Ga3P2As in Cm by GFN1-xTB (tight binding) → cell volume per atom 22.9 Å^3/atom
Ag-Ni-Pd-Sn compound AgNiPdSn in P3m1 by LDA → cell volume per atom 17.3 Å^3/atom
GeC, sheet, bilayer, 180° twist, C on top of C by revTPSS → conduction band minimum below the vacuum level 2.88 eV
molybdenum selenide MoSe2, sheet by PBE+D2 → ΔH_f -0.59 eV/atom
GeSb2S4, sheet by HSE06 → calculated direct gap E_g,dir 0.663 eV
chromium iron nitride CrFeN2 in P3m1 by PBE → DOS within ~0.4 eV of E_F 0.729 states/eV per atom, spin polarization P close to the Fermi level 3.78 %, maximum local spin moment 1.723 μB
GaBIn2P4 in P-4m2, (3,3) superlattice by HSE06@PBE → calculated bandgap 1.16 eV
Lu-Zr compound LuZr in P-6m2, (3,3) superlattice by PBE → calculated bandgap 0.00 eV
BAlAs2 in P3m1 by PET-OMat-S (machine-learned potential) → cell volume per atom 18.7 Å^3/atom
TaNb3BiAsP2 in Pmm2, (1,1) superlattice by PBE → DOS within ~0.4 eV of E_F 0.385 states/eV per atom
In4AsPSb2 in P222, (3,3) superlattice by PET-MAD-S 1.6 (machine-learned potential) → cell volume per atom 30.8 Å^3/atom
MoWSe2Te2 in P-6m2, (1,1) superlattice by MACE-MPA-0+D3(BJ) (machine-learned potential) → ΔH_f -0.37 eV/atom